Calculated properties

gas-phase dissociation SbMe2(NEt2) → SbMe(NEt2) + CH3 | PBE0-D3(BJ)//ωB97X-D3(BJ) (remark: not checked against measurements) | bond dissociation energy at 0 K 2.36 eV